Calculated properties

| formula | system | functional | remark | result |
|---|---|---|---|---|
| thermal ALD of NiSi on Ni/Si-terminated NiSi(111) from NiCp2, then SiH4 | doses: 10 Pa for 2 s then 100 Pa for 10 s, with 5 s purges | a mean-field microkinetic model on RPBE//rev-vdW-DF2 (worse than guessing on published processes) | this model missed its lab check; the model has no sink for the precursor's carbon, so any that stays limits growth; no growth of NiSi; that may be false, as this functional puts deposition too far uphill; not yet steady | net Ni GPC at 200 °C 0.0089 atoms/nm²; net Si GPC at 200 °C 0.011 atoms/nm²; net Ni GPC at 300 °C 0.00 atoms/nm²; net Si GPC at 300 °C 0.044 atoms/nm² |
| ABC-type thermal ALD of Ni2Si (A = NiCl2, B = Si2Cl6, C = H2) on the Ni-terminated δ-Ni2Si(100) surface in the b < a < c cell setting | doses: 10 Pa for 2 s then 100 Pa for 10 s then 100 Pa for 10 s, with 5 s purges | a mean-field microkinetic model on r²SCAN+rVV10//rev-vdW-DF2 (worse than guessing on published processes) | this model missed its lab check; growth from the precursor alone may be false; self-limited growth; the amount may depend on the film's assumed reach | net Ni GPC at 200 °C 4.8 atoms/nm²; net Si GPC at 200 °C 2.3 atoms/nm²; net Ni GPC at 300 °C 21 atoms/nm²; net Si GPC at 300 °C 11 atoms/nm²; net Ni GPC at 400 °C 27 atoms/nm²; net Si GPC at 400 °C 14 atoms/nm² |
| NiSi2 deposition on Si-terminated NiSi2(111) by thermal ALD with alternating exposures to first (η⁵-C5H5)Ni(η³-C3H5) and then SiH2Cl2 | doses: 10 Pa for 2 s then 100 Pa for 10 s, with 5 s purges | a mean-field microkinetic model on RPBE//rev-vdW-DF2 (worse than guessing on published processes) | this model missed its lab check; growth from the precursor alone may be false; the model has no sink for the precursor's carbon, so any that stays limits growth; some by-products' volatility is assumed; saturation is unsure, as dense layers rebuild the surface; no growth of NiSi2, with solid SiC favoured; that may be false, as this functional puts deposition too far uphill | net Ni GPC at 100 °C 0.00 atoms/nm²; net Si GPC at 100 °C 0.00 atoms/nm² |